When a Si dopant on a Zn site next to interstitial H in B4 ZnO (net spin 1 μB at charge +2 and 0 μB at charge +1) is calculated with HSE06 + one-dimensional multiphonon theory (remark: one charge is never the lowest (negative U); the pair isn't bound at some charges; near or past the s-wave limit, so it only shows fast capture; such values missed their lab check badly, and real capture can be far faster), the direct multiphonon capture cross-section at 300 K (electron capture at charge +2) is 6.3e-12 cm², the direct multiphonon capture cross-section at 150 K (electron capture at charge +2) is 1.2e-11 cm², the direct multiphonon capture cross-section at 450 K (electron capture at charge +2) is 4.4e-12 cm², the direct multiphonon capture coefficient at 300 K (electron capture at charge +2) is 0.00015 cm³/s and the activation energy of the capture cross-section near 300 K (electron capture at charge +2) is -0.02 eV. When an MFM capacitor at 0 V (ferroelectric: Pca21 ZrO₂ (001), both electrodes: Co-terminated CoSi₂ (001)) (8 cation planes thick, fluorite-type CoSi2 strained to fit the film, abrupt single-domain model, polarization counted from cubic fluorite) is calculated with PBEsol in Quantum ESPRESSO on r²SCAN+rVV10 geometries (remark: not checked against measurements), the out-of-plane electric field in the film (negative if it opposes the polarization) is 8.2 MV/cm. When interstitial Zn in beta-Ga₂O₃ (charge +2) is calculated with GGA-PBEsol, the on-site force constant of Zn (softest direction) is 6.2 eV/Å², the on-site force constant of Zn (intermediate direction) is 14.8 eV/Å² and the on-site force constant of Zn (stiffest direction) is 21.8 eV/Å². When a single Ru adatom at a close-packed step of Ni(100) is calculated with transition-state theory on RPBE (remark: the same calculation in r2SCAN+rVV10 missed its lab check on barriers; the adatom is metastable, as it's lower once it enters or rearranges the surface), the rate per path of descending the step by a hop (25 °C) is 1.4e-09 s⁻¹, the rate per path of descending the step by a hop (100 °C) is 2.7e-05 s⁻¹, the rate per path of descending the step by a hop (250 °C) is 2.1 s⁻¹ and the rate per path of descending the step by a hop (400 °C) is 1100 s⁻¹. We ran RPBE//rev-vdW-DF2 on the dissociation of adsorbed SiCl₄ into adsorbed SiCl₃ and Cl on the F-covered, Si-terminated NbSi₂(10-12) surface (16.3 F nm⁻²) (1.53 nm² cell) (remark: the surface itself rearranges; the layer rearranges into a lower form than its reference; the layer has a lower arrangement that the search missed; the barrier may be too high, as the path starts above the reactants' lowest state; counts from the reactant's rearranged layer; the top may be too high, as its layer is in a higher form than the reactant's; may include a further rebuilding of the surface; the reactant is unbound in this method, so this means little) and found that its activation barrier from the adsorbed reactant is 4.55 eV. When a P dopant on a N site next to a Ga vacancy in wurtzite GaN (charge -3, atom: P with 3 Ga at 2.23 to 2.24 Å, part of the defect) is calculated with r²SCAN ΔSCF (remark: such values missed their lab check, which had only other elements), the core-level P 2p binding-energy shift (relative to P on Ga's site at charge +2) is -7.81 eV, the initial-state part of the P 2p shift (relative to P on Ga's site at charge +2) is -7.23 eV and the final-state (screening) part of the P 2p shift (relative to P on Ga's site at charge +2) is -0.58 eV. When an In atom (bonded to 6 O at 2.11 to 2.44 Å) in amorphous InGaO_x (In/Ga = 1/1) (defect-free, quenched sample 7) is calculated with r²SCAN with semicore states (remark: such values missed their lab check, which had only other elements; a learned potential made the glass), the quadrupole coupling C_Q of ¹¹⁵In is 231 MHz. When Si-doped BP (F-43m, 6.25% of B sites substituted, 2.7×10²¹ cm⁻³) (periodic array of neutral dopants, at the undoped r2SCAN lattice, no spin-orbit coupling) is calculated with LAK on r²SCAN geometries (remark: not checked against measurements), the number of free electrons per dopant is 1.